DFT results

Formula  Space group  Case  Theory  Remark  Result
amorphous InGaZnO4 with 6.9 OH per nm²  -  band of the bend of OH bonded to Ga and Hf (the lower in wavenumber of 2 such; one mode per cell) at the reacting site after the step O-H* + HfCl4 → O-HfCl3* + HCl, 1.2 nm² cell  rev-vdW-DF2  not checked against measurements; one small patch, and a learned potential made the glass; the product may have lower forms  IIR per cell (E ⊥ surface) 4.5 km/mol
GaF3(01-12) with one added GaF3 unit  -  ligand transfer F* + HCl → Cl* + HF, which hands Cl to the added Ga atom (originally bonded to 6 F), 2.01 nm² cell  HSE06-D3(BJ)//r2SCAN+rVV10  not checked against measurements; a surface atom is also pulled from its site; the product has a lower form  net reaction energy including product desorption, relative to the separated reactants -0.18 eV; E_des of the gaseous product 1.26 eV
Ge(100)-(2×1) with H-Ge-Ge-H surface dimers  -  reaction Ge-H* + AlMe2(OiPr) → Ge-Me* + AlHMe(OiPr) (ligand's swap with surface hydrogen), 1.28 nm² cell  r2SCAN+rVV10  not checked against measurements  ΔE‡ (from the adsorbed state) 1.11 eV; ΔETS with reactants at infinite separation as reference 0.50 eV; reverse activation barrier measured from the adsorbed final state 0.89 eV; effective energy barrier including the desorption step (largest climb from any state to any later state) 1.11 eV
the reaction MoOCl4* → MoCl4* + O* on Si-terminated Mo3Si(110) precovered with 8.9 Si per nm²  -  1.35 nm² cell  harmonic transition-state theory on optB88-vdW//rev-vdW-DF2  the same calculation in rev-vdW-DF2 missed its lab check on clean surfaces' barriers; the surface itself rearranges; only an estimate, as no saddle converged; may be too fast, as any rise to the separated fragments isn't counted  common logarithm of the reaction probability per molecule striking the surface from the gas at 300 °C 0.0
CH₃CNCH(ads) on CoSi₂(110) with Co/Si termination  -  -  optB88-vdW//rev-vdW-DF2  the same calculation in rev-vdW-DF2 missed its lab check  formation energy taking CH₄(g), NH₃(g) and H₂(g) as reference states 3.18 eV
gas-phase dissociative electron attachment e⁻ + SeMePh → SePh + CH3⁻  -  -  ωB97M-V//ωB97X-D3(BJ)  not checked against measurements  thermochemical threshold Eth(0 K) 2.42 eV
noncrystalline SiO₂ surface with 4.1 OH per 100 Å²  -  etch step (*O)SiF3 + CHF3(g) → *OCHF2 + SiF4(g) (CHF3 breaking the last Si-O back bond; once the site has reacted with 2 HF), at the Si that starts bonded to F at 1.56, F at 1.57, F at 1.57 and O at 1.60 Å, whose 1.60 Å bond breaks, 1.45 nm² cell  transition-state theory on HSE06-D3(BJ)//r2SCAN+rVV10  r2SCAN+rVV10 missed its lab check on barriers; one patch of a glass that a learned potential made; one site of one small amorphous model; the saddle may be that of another motion; the surface is metastable, as it has a lower form  log₁₀ of the barrier-crossing rate (s⁻¹ per free site) from the gas phase at 25 °C and 1 Torr -32.2; log₁₀ of the barrier-crossing rate (s⁻¹ per free site) from the gas phase at 250 °C and 1 Torr -17.7; log₁₀ of the barrier-crossing rate (s⁻¹ per free site) from the gas phase at 600 °C and 1 Torr -9.7; log10 of the rate constant in s⁻¹ for reaction from the adsorbed state at 25 °C -24.4; log10 of the rate constant in s⁻¹ for reaction from the adsorbed state at 250 °C -8.6
β-Si3N4(0001) with 6.0 NH2 and 6.0 NH per nm²  -  reaction N-H* + SnMe4 → N-SnMe3* + CH4 (first ligand exchange), 1.50 nm² cell  rev-vdW-DF2//r2SCAN+rVV10  r2SCAN+rVV10 missed its lab check on barriers  intrinsic activation energy (adsorbed state to transition state) 1.84 eV; saddle-point energy relative to the reactant asymptote 1.41 eV; E(TS) − E(adsorbed products) 2.17 eV; overall Ea (max. rise from any state to a later state, incl. desorption) 1.84 eV
α-aluminum oxide  R3̄c  C_O–Mg_Al center, in its lowest form at each charge  DFT (r2SCAN)  not checked against measurements  relaxation volume of the defect with charge 0 9.4 Å3
reaction 5 Mo((CH3)3CN)2(N(CH3)2)2(g) + 3 SiHCl3(g) → Mo5Si3(s) + 15/2 CH3C(CH2)CH3(g) + 10 CH3NCH2(g) + 10 HCN(g) + 12 H2(g) + 9 HCl(g)  -  -  optB88-vdW//rev-vdW-DF2  this method missed its lab check, putting depositions too far uphill  reaction energy (electronic) 39.84 eV; ΔG_rxn (200 °C, each gas at 1 bar) 6.30 eV; ΔG_rxn (300 °C, each gas at 1 bar) 0.39 eV; ΔG_rxn (400 °C, each gas at 1 bar) -5.54 eV
an In dangling bond (backed by two As and two O) with Si in place of the In near the interface of Al2O3 on In-terminated InAs(001)  -  1.0 Å into the InAs from interface 1, the upper cation-terminated (001) face of InAs against Al2O3  TASK  one site in one model; shallow levels aren't counted  q (E_VBM ≤ EF ≤ E_CBM, InAs) 2 e
the gas-phase protolysis TaHCl4 + H2 → TaH2Cl3 + HCl  -  -  transition-state theory with Eckart tunneling on r2SCAN-D4//ωB97X-D3(BJ)  the same calculation in ωB97M-V missed its lab check on rates  base-10 logarithm of the limiting high-pressure rate constant k∞ in cm³ molecule⁻¹ s⁻¹ at 100 °C -30.8; base-10 logarithm of the limiting high-pressure rate constant k∞ in cm³ molecule⁻¹ s⁻¹ at 200 °C -26.8; base-10 logarithm of the limiting high-pressure rate constant k∞ in cm³ molecule⁻¹ s⁻¹ at 300 °C -24.1; base-10 logarithm of the limiting high-pressure rate constant k∞ in cm³ molecule⁻¹ s⁻¹ at 400 °C -22.2
hexagonal lanthana  P3̄m1  Hf_La–V_O center, charge -2, spin 3/2, on the O site with 4 La at a mean 2.39 Å, about C3v symmetry, nucleus: Hf with 3 O at 2.02 Å, part of the defect, 3.41 Å from the atom with the most spin  DD-PBE0 on HSE06 geometries  the ground state is unsure  Voronoi spin population of the atom 0.234 electrons
Ni(dmap)2 adsorbed on Ni/Si-terminated NiSi(111) precovered with 3.9 CH3 per nm²  -  1.54 nm² cell, dmap: 1-dimethylamino-2-propoxide  r2SCAN+rVV10//rev-vdW-DF2  the same calculation in rev-vdW-DF2 missed its lab check on clean surfaces; a bond is so stretched that an adsorbate may be little more than its pieces  surface binding energy of the adsorbate, Eb (negative if bound) -2.86 eV
wurtzite GaN with Mg on 25% of the cation sites and Sn on 25% of the cation sites  -  stress-free, one quasi-random Ga24Mg12Sn12N48 cell, lowest unconstrained path found for polarization reversal in 48 formula units  DFT (LDA)  not checked against measurements  barrier height for polarization switching 93.2 meV per formula unit
bare AlN(10-10)  -  N atom (bonded to 2 C and Hf) of intact adsorbed Hf(NMe2)4, coverage 0.59 per nm²  r2SCAN ΔSCF on r2SCAN+rVV10 geometries  not checked against measurements; partly dissociated, with a bond stretched by over 18%  core-level shift (CLS) of N 1s referenced to the N atom with 2 C and one Hf as nearest neighbors in an isolated Hf(NMe2)4 molecule 0.12 eV; initial-state N 1s binding energy shift (vs. N bound to 2 C and Hf in gaseous TDMAH) 1.11 eV; electronic relaxation contribution to the nitrogen 1s core-electron binding energy shift relative to N bound to 2 C and Hf in gas-phase Hf[N(CH3)2]4 -0.99 eV